ScYO3 (space group P3m1)
functional: HSE06
theoretical min. direct gap: 5.591 eV

FePdB2 (space group Amm2)
functional: PET-OMat-S (machine-learned potential)
average volume per atom: 9.3 Å³ per atom

CoScTe (space group P4/nmm)
functional: PBEsol
average volume per atom: 19.7 Å³ per atom

TiZr2HfO8 (space group Cmmm), -1% (001) biaxial strain
functional: PBE
theoretical min. direct gap: 2.523 eV

BiNbLi2O6 (space group R3), -0.5% (0001) biaxial strain
functional: PBEsol
average electron effective mass: 0.62 m_0

ZnAg6Cl8 (space group Fm-3m)
functional: PBEsol
theoretical band-gap energy: 0.98 eV

β-MnO2
functional: PW91
remark: not the ground state; doubtful: it includes the strain energy of another functional's geometry
enthalpy of formation: -1.77 eV atom⁻¹
lab value: formation enthalpy = -520.9 kJ/mol (pyrolusite, 298 K)

Ti3Mo5CN7 (space group Cm)
functional: RPBE
remark: doubtful: it includes the strain energy of another functional's geometry
enthalpy of formation: -0.60 eV atom⁻¹

TiHfS4 (space group P-4m2)
functional: r²SCAN
enthalpy of formation: -1.33 eV atom⁻¹

defect chalcopyrite Ga2CdSe4 (space group I-4), +1.5% biaxial strain in (110), no Poisson relaxation
functional: r²SCAN
reciprocal of the direction-averaged inverse hole effective mass: 0.408 m_0
elastic strain energy: 2.864 meV/atom
direction-averaged in-plane stress σ_ip (positive for tension): 1.305 GPa

ZnMgO2 (space group Cm), uniaxial strain ∥ [010]: -1.2%
functional: r²SCAN
d_max from Zn to its first coordination shell: 1.985 angstrom
average Poisson strain: 0.421 %

Ga4P3As (space group Pm)
functional: r²SCAN
incompressibility: 84 GPa

α-CsCl (space group Pm-3m), +1.5% biaxial strain in the (001) plane
functional: HSE06
theoretical band-gap energy: 6.52 eV
lab value: unstrained CsCl (CsCl type, Pm-3m): band gap = 8.3 eV (mostly low-temperature values)

AuBr (space group P42/ncm), +0.8% biaxial strain in the (001) plane
functional: PBE+D3(BJ)
softest optical mode frequency at q = 0 (negative if unstable): 21.74 cm^-1
mean electronic dielectric constant ε_∞: 6.195
directionally averaged long-wavelength refractive index: 2.489

VLuO3 (space group Pm-3m), at the lattice parameters of LaVO3
functional: TPSS
remark: doubtful
total magnetic moment per atom: 0.40 μB per atom

ZnMg2Cl6 (space group C2/m)
functional: SevenNet-0+D3(BJ) (machine-learned potential)
average volume per atom: 22.1 Å³ per atom

B2 ZnY
functional: PBE
density of states N(E) averaged over approximately E_F ± 0.2 eV: 1.128 states/eV per atom
mean Fermi velocity ⟨v_F⟩: 3.045 10⁵ m/s
intraband plasma frequency ω_p (isotropic average): 4.152 eV
orientation-averaged ρλ product: 10.75 10⁻¹⁶ Ω m²

SnFe6LiGe3 (space group R3m)
functional: MS2
total magnetic moment per atom: 0.83 μB per atom

Sc3P2 (space group P4/m), -1.5% biaxial strain in (001), no Poisson relaxation
functional: PBE
density of states N(E) averaged over approximately E_F ± 0.4 eV: 0.828 states/eV per atom
elastic strain energy: 6.744 meV/atom
direction-averaged in-plane stress σ_ip (positive for tension): -3.741 GPa

Pt
functional: PBEsol
single-crystal elastic constant C44: 79.62 GPa
lab value: C44 = 76.5 GPa (single crystal, 300 K)

GeSi3O8 (space group P321), 12% unlike-species pairs, P321 ordering
functional: HSE06@PBE
theoretical band-gap energy: 5.82 eV

α-SnO (space group P4/nmm)
functional: LDA
remark: doubtful: it includes the strain energy of another functional's geometry
ΔE relative to Cmce: -142.7 meV/atom

Ga2AlP3 (space group P3m1)
functional: HSE06@PBE
theoretical band-gap energy: 2.26 eV

Ti2GeO6 (space group C2)
functional: vdW-DF2
VRH shear modulus G: 13.17 GPa
VRH-averaged elastic modulus E: 32.11 GPa
Hill-averaged Poisson ratio: 0.219
polycrystalline P-wave velocity: 3.588 km/s
transverse sound velocity v_t of the polycrystalline aggregate: 2.153 km/s